Relaxed structures from a DFT study of these cases:
- an O vacancy with added 2 H near the interface of monoclinic HfO2(001) on amorphous SiO2
- an O vacancy near the interface of monoclinic HfO2(001) on amorphous SiO2

They can include metastable forms and reference structures, such as a clean host or a free molecule. Learned potentials proposed many of the starting structures, and made any amorphous part.

A periodic cell (H2Hf50O177Si39, charge +2), relaxed in r2SCAN:
268
Lattice="11.4649 0 0 0.1224 11.5557 0 0 0 26.6217" pbc="T T T"
O 0.532 4.087 0.044
O 10.484 1.847 0.095
O 2.885 8.65 0.087
O 7.937 8.855 0.118
O 3.444 11.326 0.103
O 1.184 6.739 0.21
O 6.122 4.166 0.298
O 2.775 2.299 0.513
O 9.645 5.3 0.547
O 0.591 9.314 0.507
O 7.451 0.266 0.618
Hf 5.681 11.41 0.649
O 5.476 7.01 0.756
Hf 3.561 6.786 0.915
Hf 9.997 9.025 0.961
Hf 0.774 2.243 1.205
Hf 7.737 4.51 1.221
Hf 9.124 0.8 1.385
Hf 4.701 3.196 1.368
Hf 2.401 10.101 1.543
Hf 0.129 5.591 1.567
Hf 6.82 8.015 1.673
O 1.183 0.32 1.782
O 8.292 2.705 1.806
O 3.591 4.913 1.753
O 5.832 9.745 1.891
O 10.632 7.367 2.011
O 5.46 1.462 2.37
O 10.123 10.705 2.405
O 0.903 3.783 2.538
O 7.743 6.179 2.467
O 3.281 8.36 2.571
O 10.806 1.76 2.739
O 8.609 8.685 2.733
O 6.285 4.043 2.819
O 1.65 6.282 2.843
O 3.829 10.97 2.815
O 3.524 2.86 3.229
O 10.322 5.127 3.242
O 8.134 0.57 3.284
O 1.231 9.74 3.276
O 5.886 7.599 3.505
Hf 0.205 0.008 3.639
Hf 7.131 2.304 3.658
Hf 2.608 4.629 3.68
Hf 9.494 6.977 3.695
Hf 4.825 9.36 3.747
Hf 3.965 1.069 4.018
Hf 10.848 3.363 4.136
Hf 1.763 7.942 4.114
Hf 8.662 10.319 4.082
Hf 6.312 5.704 4.153
O 1.926 0.796 4.421
O 8.843 3.042 4.515
O 4.312 5.407 4.477
O 6.646 10.06 4.462
O 11.218 7.57 4.58
O 5.859 1.326 5.044
O 1.291 3.643 5.103
O 8.215 5.931 5.127
O 10.537 10.555 5.059
O 3.631 8.259 5.166
O 11.132 1.472 5.346
O 6.587 3.801 5.383
O 2.048 6.084 5.433
O 8.938 8.389 5.394
O 4.371 10.727 5.397
O 3.584 2.068 5.904
O 1.353 8.987 5.938
O 8.273 11.314 5.942
O 10.485 4.386 5.972
O 5.953 6.604 6.062
Hf 1.581 1.752 6.268
Hf 8.473 4.06 6.33
Hf 10.843 8.627 6.335
Hf 6.283 10.98 6.287
Hf 3.918 6.367 6.353
Hf 9.906 0.418 6.697
Hf 5.309 2.779 6.681
Hf 3.083 9.665 6.741
Hf 0.756 5.07 6.773
Hf 7.709 7.332 6.765
O 6.698 9.115 7.084
O 2.132 11.459 7.062
O 8.956 2.233 7.151
O 4.353 4.559 7.151
O 11.284 6.863 7.253
O 6.191 1.08 7.673
O 1.638 3.371 7.718
O 10.858 10.282 7.665
O 8.569 5.654 7.791
O 3.987 7.96 7.771
O 0.084 1.296 7.958
O 7.003 3.634 7.996
O 4.781 10.526 8.033
O 2.419 5.943 8.068
O 9.317 8.201 8.084
O 4.241 2.469 8.513
O 1.995 9.307 8.54
O 8.794 0.065 8.553
O 11.138 4.71 8.641
O 6.66 7.029 8.709
Hf 7.898 1.866 8.875
Hf 5.65 8.774 8.857
Hf 1.066 11.123 8.876
Hf 3.296 4.25 8.971
Hf 10.221 6.503 9.071
Hf 4.647 0.696 9.245
Hf 0.164 2.896 9.364
Hf 7.089 5.182 9.435
Hf 9.369 9.835 9.357
Hf 2.474 7.569 9.461
O 2.709 0.246 9.673
O 7.288 9.601 9.751
O 9.631 2.418 9.872
O 5.086 4.888 9.886
O 0.509 7.126 9.94
O 11.225 10.129 10.211
O 6.531 0.742 10.302
O 2.02 3.192 10.309
O 8.951 5.354 10.441
O 4.451 7.875 10.416
O 7.316 3.233 10.519
O 0.465 0.982 10.553
H 5.115 10.255 10.598
O 2.855 5.635 10.667
O 9.644 7.875 10.81
O 4.315 1.669 11.049
H 7.229 8.354 11.133
O 2.106 8.817 11.17
O 8.965 10.884 11.219
O 11.246 3.858 11.268
Hf 2.319 1.19 11.537
Hf 9.23 3.573 11.577
O 6.724 6.018 11.552
Hf 7.051 10.609 11.587
Hf 4.718 5.852 11.691
Hf 6.119 2.217 11.821
Hf 0.113 8.207 11.759
Hf 3.859 9.374 11.934
Hf 10.78 11.513 11.859
Hf 1.557 4.571 12.04
O 7.268 8.571 12.084
O 3.128 11.12 12.297
Hf 8.502 6.832 12.396
O 5.004 3.842 12.543
O 1.466 6.828 12.602
O 11.012 9.806 12.726
O 9.656 1.646 12.806
O 2.535 2.865 12.844
O 7.227 0.701 12.887
O 7.629 3.087 13.046
O 4.005 7.658 13.041
O 0.766 0.608 13.113
O 9.353 4.93 13.106
O 5.528 10.495 13.053
O 10.521 7.012 13.211
O 3.28 5.345 13.314
O 4.767 1.559 13.598
Si 3.971 3.066 13.584
Si 2.705 6.834 13.643
Si 8.273 1.73 13.676
O 0.483 4.699 13.677
Si 10.621 5.522 13.986
Si 5.058 0.018 14.244
O 8.082 7.053 14.305
O 1.639 9.79 14.256
Si 0.901 11.274 14.464
O 10.848 11.064 15.037
O 3.834 3.441 15.097
O 2.285 7.375 15.105
O 3.984 10.924 15.066
O 8.217 1.69 15.288
O 6.175 0.242 15.368
O 8.969 9.199 15.511
O 10.4 5.339 15.567
Si 1.612 8.788 15.558
O 1.622 0.416 15.67
Si 8.259 7.741 15.756
O 11.518 8.669 15.938
Si 10.369 9.831 16.001
Si 6.895 1.385 16.252
Si 2.967 11.099 16.309
O 5.994 2.734 16.408
O 6.796 7.877 16.392
Si 4.597 3.573 16.511
O 4.771 5.16 16.726
O 2.447 9.597 16.698
O 9.101 6.973 16.928
Si 10.286 5.883 17.096
O 3.504 0.334 17.533
O 0.213 6.574 17.54
O 10.25 10.39 17.488
O 3.553 2.982 17.573
O 4.603 7.705 17.632
O 7.198 0.783 17.712
Si 6.108 8.319 17.777
Si 4.238 6.143 17.913
O 6.33 9.908 17.852
O 2.662 5.986 18.129
O 10.014 4.754 18.257
Si 3.112 1.669 18.392
O 1.532 1.629 18.683
Si 7.037 11.074 18.728
Si 1.247 6.389 18.772
Si 10.08 10.602 19.075
O 5.053 5.637 19.211
O 6.695 7.691 19.164
O 8.48 10.68 19.365
O 10.742 0.388 19.484
O 1.388 7.754 19.602
O 3.998 1.701 19.719
Si 10.742 4.41 19.708
O 0.677 5.225 19.733
Si 0.412 1.47 19.855
O 11.076 2.859 19.945
O 10.777 9.378 19.877
O 5.955 11.352 19.888
Si 6.191 6.425 20.041
O 7.44 5.465 20.335
Si 0.757 8.938 20.48
O 1.832 10.163 20.457
Si 4.843 0.764 20.719
O 9.839 4.852 20.977
O 1.21 1.034 21.219
O 5.877 1.693 21.527
O 5.483 6.811 21.458
Si 8.363 5.008 21.583
Si 2.21 11.259 21.606
O 3.821 11.545 21.599
O 5.242 4.181 21.963
O 0.563 8.491 22.031
O 7.772 3.589 22.163
Si 6.27 2.995 22.373
Si 5.044 5.687 22.539
O 8.318 6.175 22.734
O 1.709 10.621 23.036
O 3.548 5.813 23.076
Si 0.749 9.332 23.4
O 5.994 5.815 23.848
O 6.062 2.486 23.91
Si 7.385 6.582 24.011
O 10.775 9.794 23.96
O 10.129 0.694 24.321
O 7.113 8.148 24.271
O 11.247 2.982 24.404
O 1.694 4.714 24.352
Si 3.216 5.178 24.535
O 8.277 10.408 24.498
O 3.527 1.42 24.585
O 1.339 8.396 24.585
O 10.683 5.491 24.761
Si 9.807 10.76 24.794
Si 4.801 2.431 24.891
O 4.114 3.882 24.938
Si 0.325 4.362 25.051
Si 11.088 1.611 25.193
Si 7.273 9.406 25.287
O 8.114 6.008 25.357
O 1.119 1.069 25.683
O 3.464 6.231 25.685
O 5.938 10.191 25.712
Si 9.669 6.205 25.786
Si 2.755 1.091 25.973
O 10.128 7.715 26.016
Si 1.386 8.22 26.181
O 5.207 1.827 26.369
O 9.971 10.772 26.421

A periodic cell (H2Hf50O177Si39, charge +2), relaxed in r2SCAN:
268
Lattice="11.4649 0 0 0.1224 11.5557 0 0 0 26.6217" pbc="T T T"
O 0.531 4.085 0.043
O 10.483 1.844 0.096
O 2.883 8.649 0.082
O 7.938 8.853 0.12
O 3.442 11.323 0.101
O 1.185 6.736 0.209
O 6.124 4.166 0.298
O 2.776 2.296 0.516
O 9.642 5.298 0.544
O 0.59 9.309 0.507
O 7.449 0.262 0.623
Hf 5.678 11.408 0.655
O 5.478 7.009 0.752
Hf 3.563 6.786 0.909
Hf 9.996 9.021 0.963
Hf 0.774 2.239 1.205
Hf 7.739 4.506 1.222
Hf 9.124 0.795 1.387
Hf 4.703 3.197 1.369
Hf 2.399 10.098 1.541
Hf 0.129 5.588 1.567
O 3.589 4.913 1.75
Hf 6.822 8.011 1.674
O 1.178 0.313 1.779
O 8.291 2.699 1.806
O 5.833 9.74 1.892
O 10.631 7.363 2.013
O 5.461 1.459 2.37
O 10.124 10.7 2.408
O 0.904 3.779 2.538
O 7.744 6.174 2.468
O 3.279 8.356 2.567
O 10.806 1.757 2.739
O 8.61 8.68 2.74
O 6.284 4.039 2.818
O 1.645 6.278 2.846
O 3.831 10.968 2.807
O 3.531 2.861 3.234
O 10.322 5.121 3.241
O 8.137 0.566 3.29
O 1.234 9.738 3.282
O 5.885 7.595 3.503
Hf 0.202 0.004 3.64
Hf 7.13 2.299 3.657
Hf 2.61 4.628 3.681
Hf 9.495 6.972 3.699
Hf 4.823 9.356 3.744
Hf 3.965 1.064 4.016
Hf 10.851 3.358 4.135
Hf 1.761 7.937 4.115
Hf 8.662 10.313 4.089
Hf 6.311 5.7 4.153
O 1.924 0.801 4.412
O 8.844 3.039 4.511
O 4.311 5.41 4.474
O 6.645 10.055 4.462
O 11.217 7.565 4.585
O 5.859 1.321 5.042
O 1.294 3.638 5.102
O 8.216 5.926 5.13
O 10.538 10.547 5.064
O 3.629 8.257 5.163
O 11.128 1.464 5.347
O 6.588 3.795 5.378
O 2.049 6.08 5.435
O 8.941 8.386 5.406
O 4.365 10.723 5.388
O 3.585 2.049 5.913
O 10.488 4.38 5.972
O 1.353 8.966 5.95
O 8.272 11.303 5.953
O 5.954 6.6 6.06
Hf 1.58 1.739 6.266
Hf 8.477 4.052 6.324
Hf 10.845 8.621 6.345
Hf 6.277 10.976 6.285
Hf 3.917 6.371 6.357
Hf 9.905 0.409 6.704
Hf 5.308 2.778 6.677
Hf 3.085 9.662 6.741
Hf 0.765 5.06 6.772
Hf 7.706 7.328 6.769
O 2.104 11.44 7.043
O 8.947 2.221 7.147
O 4.346 4.554 7.137
O 6.702 9.113 7.084
O 11.284 6.851 7.262
O 6.193 1.076 7.67
O 1.641 3.359 7.715
O 10.853 10.272 7.672
O 8.575 5.644 7.796
O 3.989 7.965 7.766
O 0.077 1.29 7.957
O 7.002 3.635 7.985
O 4.783 10.527 8.011
O 2.419 5.936 8.076
O 9.323 8.184 8.117
O 4.27 2.482 8.522
O 8.807 0.065 8.586
O 11.137 4.695 8.637
O 2.003 9.316 8.56
O 6.661 7.028 8.69
Hf 7.882 1.861 8.87
Hf 5.665 8.78 8.864
Hf 1.054 11.118 8.882
Hf 3.3 4.245 8.968
Hf 10.233 6.483 9.069
Hf 4.638 0.69 9.237
Hf 0.171 2.875 9.357
Hf 7.097 5.184 9.413
Hf 9.355 9.824 9.384
Hf 2.482 7.582 9.475
O 2.683 0.32 9.613
O 7.303 9.612 9.744
O 9.623 2.407 9.861
O 5.101 4.903 9.863
O 0.496 7.115 9.963
O 11.225 10.115 10.226
O 6.533 0.756 10.299
O 2.013 3.186 10.296
O 4.446 7.834 10.382
O 7.311 3.24 10.519
O 8.954 5.339 10.458
H 5.064 10.298 10.505
O 0.449 0.967 10.572
O 2.865 5.605 10.683
O 9.62 7.864 10.899
O 4.313 1.643 11.055
O 2.173 8.711 11.218
O 11.232 3.846 11.251
O 8.954 10.771 11.306
Hf 2.329 1.147 11.544
O 6.734 6.14 11.511
H 6.489 7.952 11.484
Hf 6.996 10.613 11.545
Hf 9.227 3.511 11.56
Hf 4.712 5.852 11.667
Hf 6.096 2.215 11.837
Hf 0.183 8.169 11.794
Hf 10.787 11.465 11.883
Hf 1.535 4.531 12.016
Hf 4.025 9.314 11.97
O 6.381 8.715 12.07
O 3.067 11.006 12.161
Hf 8.597 6.718 12.349
O 5.034 3.909 12.506
O 1.481 6.725 12.634
O 11.079 9.766 12.742
O 9.654 1.633 12.795
O 2.543 2.868 12.818
O 7.223 0.713 12.881
O 7.644 3.094 13.04
O 4.006 7.539 13.043
O 5.434 10.691 13.024
O 0.776 0.603 13.136
O 9.367 4.925 13.088
O 10.574 6.967 13.258
O 3.277 5.235 13.372
O 4.779 1.71 13.593
Si 3.937 3.247 13.581
Si 8.27 1.726 13.672
O 0.48 4.598 13.682
Si 2.711 6.751 13.681
Si 10.656 5.466 13.999
Si 5.012 0.176 14.242
O 8.052 7.146 14.192
O 1.656 9.81 14.284
Si 0.885 11.274 14.49
O 3.904 11.117 15.035
O 10.812 11.053 15.008
O 3.818 3.445 15.136
O 2.291 7.371 15.112
O 8.218 1.703 15.286
O 6.133 0.313 15.377
O 8.988 9.187 15.499
O 10.399 5.257 15.568
Si 1.649 8.803 15.574
Si 8.242 7.746 15.691
O 1.521 0.404 15.758
O 0.094 8.705 15.987
Si 10.372 9.833 16.006
Si 6.895 1.429 16.258
Si 2.94 11.153 16.33
O 6.02 2.795 16.425
O 6.79 7.888 16.352
Si 4.608 3.608 16.528
O 4.769 5.202 16.715
O 2.528 9.607 16.687
O 9.07 6.922 16.838
Si 10.258 5.85 17.077
O 0.175 6.561 17.519
O 10.218 10.406 17.484
O 3.483 0.376 17.558
O 3.586 3.027 17.616
O 4.609 7.734 17.625
O 7.193 0.808 17.711
Si 6.124 8.326 17.755
O 6.367 9.912 17.841
Si 4.224 6.177 17.903
O 2.644 6.03 18.099
O 9.984 4.745 18.259
Si 3.114 1.716 18.42
O 1.533 1.702 18.701
Si 1.219 6.397 18.747
Si 7.037 11.095 18.723
O 6.708 7.678 19.136
Si 10.072 10.628 19.072
O 5.024 5.658 19.206
O 8.477 10.723 19.379
O 10.758 0.406 19.459
O 1.343 7.762 19.58
Si 10.727 4.416 19.708
O 0.668 5.221 19.705
O 3.99 1.726 19.753
Si 0.411 1.493 19.862
O 10.759 9.403 19.881
O 5.935 11.361 19.867
O 11.053 2.868 19.976
Si 6.183 6.426 20.027
O 7.424 5.454 20.324
Si 0.738 8.946 20.474
O 1.824 10.16 20.453
Si 4.84 0.766 20.725
O 9.832 4.88 20.973
O 1.208 1.032 21.219
O 5.484 6.812 21.45
O 5.884 1.681 21.538
Si 8.352 5.015 21.575
Si 2.206 11.255 21.603
O 3.817 11.536 21.598
O 5.245 4.178 21.958
O 0.551 8.491 22.025
O 7.773 3.591 22.159
Si 6.273 2.993 22.374
Si 5.044 5.686 22.53
O 8.304 6.184 22.723
O 1.704 10.616 23.032
O 3.547 5.807 23.068
Si 0.743 9.328 23.396
O 5.988 5.818 23.842
O 6.065 2.493 23.913
Si 7.379 6.586 24.007
O 10.771 9.791 23.96
O 10.129 0.692 24.322
O 7.107 8.151 24.273
O 11.246 2.98 24.404
O 1.694 4.713 24.351
Si 3.217 5.178 24.53
O 8.275 10.408 24.501
O 3.53 1.421 24.586
O 1.333 8.391 24.582
O 10.684 5.49 24.759
Si 9.806 10.758 24.796
Si 4.802 2.432 24.893
O 4.114 3.883 24.94
Si 0.325 4.361 25.05
Si 11.088 1.609 25.193
O 8.114 6.008 25.347
Si 7.271 9.407 25.291
O 1.12 1.07 25.683
O 3.465 6.234 25.677
O 5.936 10.192 25.716
Si 9.667 6.203 25.783
Si 2.756 1.091 25.973
O 10.128 7.712 26.017
Si 1.384 8.216 26.178
O 5.208 1.827 26.37
O 9.971 10.769 26.423

A periodic cell (H2Hf50O177Si39, charge +3, net moment 1 μB), relaxed in r2SCAN:
268
Lattice="11.4649 0 0 0.1224 11.5557 0 0 0 26.6217" pbc="T T T"
O 0.535 4.095 0.027
O 10.49 1.822 0.096
O 1.263 6.739 0.127
O 2.935 8.661 0.095
O 7.947 8.825 0.102
O 3.455 11.34 0.092
O 6.14 4.166 0.301
O 2.781 2.305 0.532
O 9.661 5.278 0.533
O 0.621 9.287 0.492
O 7.461 0.251 0.605
O 5.369 7.023 0.733
Hf 5.691 11.402 0.662
Hf 10.001 9.009 0.96
Hf 3.485 6.823 1.116
Hf 0.778 2.224 1.201
Hf 7.759 4.479 1.219
Hf 9.129 0.776 1.386
Hf 4.728 3.186 1.39
Hf 2.421 10.124 1.546
Hf 0.107 5.549 1.578
Hf 6.797 7.975 1.63
O 1.192 0.31 1.774
O 8.31 2.678 1.806
O 3.624 4.899 1.765
O 5.858 9.727 1.894
O 10.68 7.348 1.999
O 5.472 1.444 2.377
O 7.74 6.165 2.432
O 10.138 10.679 2.401
O 0.91 3.782 2.529
O 3.292 8.361 2.58
O 10.823 1.744 2.737
O 8.61 8.653 2.702
O 6.305 4.017 2.82
O 1.716 6.294 2.762
O 3.855 10.954 2.813
O 3.539 2.851 3.24
O 10.33 5.109 3.212
O 8.14 0.545 3.272
O 1.248 9.734 3.267
O 5.872 7.568 3.463
Hf 0.215 -0.001 3.65
Hf 7.148 2.281 3.669
Hf 2.616 4.607 3.687
Hf 9.493 6.971 3.685
Hf 4.862 9.356 3.76
Hf 3.98 1.059 4.034
Hf 10.855 3.339 4.147
Hf 6.326 5.684 4.149
Hf 1.758 7.941 4.125
Hf 8.677 10.296 4.076
O 1.939 0.781 4.418
O 8.856 3.023 4.516
O 4.321 5.386 4.469
O 6.666 10.021 4.476
O 11.224 7.547 4.569
O 5.874 1.318 5.045
O 1.302 3.627 5.094
O 8.225 5.927 5.097
O 10.55 10.544 5.053
O 3.633 8.259 5.151
O 11.144 1.466 5.341
O 6.604 3.798 5.388
O 2.051 6.071 5.396
O 8.949 8.383 5.365
O 4.399 10.721 5.402
O 3.597 2.061 5.906
O 1.356 8.981 5.927
O 8.287 11.317 5.91
O 10.493 4.383 5.955
O 5.956 6.621 6.031
Hf 1.593 1.752 6.277
Hf 8.485 4.045 6.343
Hf 3.922 6.345 6.337
Hf 10.842 8.614 6.335
Hf 6.308 10.976 6.305
Hf 9.91 0.415 6.7
Hf 5.323 2.773 6.693
Hf 3.086 9.663 6.731
Hf 0.761 5.064 6.78
Hf 7.712 7.335 6.757
O 4.373 4.558 7.147
O 6.732 9.132 7.124
O 2.159 11.457 7.051
O 8.972 2.223 7.159
O 11.304 6.859 7.243
O 6.197 1.071 7.668
O 1.65 3.366 7.711
O 4.004 7.947 7.74
O 10.89 10.278 7.66
O 8.566 5.663 7.755
O 0.102 1.288 7.954
O 7.024 3.617 8.001
O 2.429 5.939 8.047
O 9.34 8.208 8.042
O 4.799 10.511 8.052
O 8.764 0.022 8.51
O 4.263 2.473 8.519
O 2.024 9.302 8.527
O 11.141 4.704 8.621
O 6.648 7.017 8.675
Hf 5.571 8.721 8.833
Hf 7.912 1.845 8.909
Hf 1.119 11.137 8.88
Hf 3.302 4.248 8.981
Hf 10.21 6.499 9.068
Hf 4.677 0.702 9.263
Hf 9.499 9.846 9.337
Hf 0.161 2.897 9.377
Hf 7.092 5.173 9.431
Hf 2.442 7.553 9.482
O 2.737 0.248 9.675
O 7.38 9.36 9.839
O 9.634 2.395 9.882
O 5.09 4.894 9.885
O 0.504 7.102 9.945
O 11.296 10.138 10.2
O 6.551 0.715 10.298
O 2.024 3.195 10.305
H 7.627 8.546 10.321
O 8.947 5.332 10.377
O 4.425 7.871 10.396
O 7.305 3.232 10.53
O 0.484 0.991 10.552
H 5.215 10.186 10.617
O 2.851 5.637 10.661
O 9.653 7.913 10.724
O 4.324 1.666 11.054
O 8.992 10.946 11.119
O 2.1 8.802 11.168
O 11.243 3.862 11.258
O 6.715 6.112 11.545
Hf 2.325 1.205 11.553
Hf 9.216 3.608 11.591
Hf 4.721 5.841 11.694
Hf 7.123 10.517 11.734
Hf 6.136 2.167 11.834
Hf 0.092 8.21 11.764
Hf 3.86 9.38 11.929
Hf 10.777 11.55 11.859
Hf 1.542 4.582 12.057
O 7.527 8.741 12.349
O 3.1 11.11 12.272
O 5.022 3.847 12.52
Hf 8.404 6.977 12.487
O 1.452 6.831 12.605
O 10.984 9.822 12.694
O 9.672 1.66 12.824
O 7.267 0.665 12.928
O 2.546 2.881 12.851
O 3.999 7.664 13.029
O 0.766 0.618 13.125
O 7.624 3.063 13.053
O 9.339 4.937 13.092
O 5.48 10.525 13.072
O 10.476 7.049 13.207
O 3.278 5.352 13.307
O 4.775 1.581 13.599
Si 3.99 3.097 13.581
Si 2.699 6.843 13.639
Si 8.294 1.727 13.701
O 0.454 4.731 13.671
Si 10.58 5.548 13.979
Si 5.037 0.043 14.272
O 1.618 9.796 14.254
O 8.045 6.94 14.411
Si 0.872 11.275 14.474
O 10.809 11.044 15.013
O 3.879 3.494 15.089
O 2.286 7.384 15.1
O 3.94 10.987 15.08
O 8.226 1.694 15.311
O 6.16 0.262 15.389
O 8.954 9.151 15.508
O 10.371 5.373 15.563
Si 1.602 8.791 15.557
O 1.561 0.408 15.706
Si 8.228 7.713 15.817
O 11.509 8.664 15.937
Si 10.343 9.811 15.988
Si 6.898 1.4 16.269
Si 2.927 11.113 16.332
O 6.008 2.754 16.424
O 6.771 7.901 16.449
Si 4.614 3.595 16.522
O 2.438 9.596 16.698
O 4.796 5.173 16.78
O 9.069 6.963 16.998
Si 10.264 5.88 17.104
O 0.192 6.571 17.543
O 10.219 10.385 17.47
O 3.458 0.336 17.564
O 3.549 2.984 17.551
O 7.198 0.799 17.728
O 4.563 7.726 17.656
Si 6.059 8.358 17.813
Si 4.214 6.16 17.939
O 6.274 9.949 17.878
O 2.638 5.97 18.117
O 10.003 4.734 18.251
Si 3.088 1.694 18.393
O 1.507 1.686 18.681
Si 7.023 11.096 18.744
Si 1.228 6.382 18.767
Si 10.063 10.604 19.056
O 6.634 7.754 19.218
O 4.991 5.692 19.276
O 8.466 10.677 19.365
O 10.732 0.392 19.454
O 1.387 7.752 19.589
O 3.975 1.73 19.722
Si 10.719 4.412 19.707
O 0.655 5.227 19.74
Si 0.384 1.486 19.84
O 10.77 9.383 19.86
O 5.964 11.402 19.92
O 11.034 2.862 19.972
Si 6.142 6.48 20.082
O 7.395 5.517 20.355
O 1.822 10.168 20.439
Si 0.751 8.942 20.451
Si 4.817 0.793 20.724
O 9.807 4.874 20.966
O 1.185 1.043 21.203
O 5.458 6.856 21.521
O 3.674 0.004 21.594
O 5.811 1.732 21.572
Si 8.336 5.034 21.572
Si 2.188 11.274 21.58
O 5.182 4.223 22.019
O 0.563 8.491 22.007
O 7.729 3.621 22.149
Si 6.232 3.037 22.385
Si 5.029 5.73 22.593
O 8.306 6.179 22.75
O 1.679 10.647 23.016
O 3.541 5.885 23.179
Si 0.751 9.339 23.363
O 6.063 2.562 23.942
O 5.981 5.832 23.902
Si 7.382 6.592 24.02
O 10.775 9.738 23.97
O 10.156 0.649 24.313
O 1.655 4.637 24.304
O 7.105 8.158 24.265
O 11.188 2.958 24.403
Si 3.142 5.133 24.543
O 1.404 8.424 24.544
O 8.28 10.408 24.502
O 3.532 1.489 24.594
O 10.675 5.486 24.74
Si 9.818 10.725 24.788
Si 4.816 2.473 24.926
O 4.113 3.939 25.03
Si 0.28 4.329 25.034
Si 11.087 1.581 25.192
Si 7.273 9.408 25.283
O 8.111 6.03 25.375
O 1.133 1.09 25.686
O 5.939 10.183 25.725
O 3.204 6.206 25.78
Si 9.671 6.196 25.779
Si 2.77 1.114 25.976
O 10.171 7.689 26.025
Si 1.456 8.272 26.13
O 5.217 1.835 26.386
O 9.987 10.739 26.418
